{"formula": "Cs₂TaBrI₅", "sg": "I4mm, no. 107", "case": "selenium atom occupying a bromine lattice site (SeBr), 1 in every 4 substituted", "xc": "DFT (PBEsol)", "near-Fermi-level density of states (DOS, window half-width ≈ 0.4 eV) [states/eV per atom]": 0.619}
{"formula": "ZnVO3", "sg": "Cmcm", "case": "(010) surface, 20.3 Å film", "xc": "hybrid DFT (HSE06)", "surface energy per unit area [J/m2]": 0.72}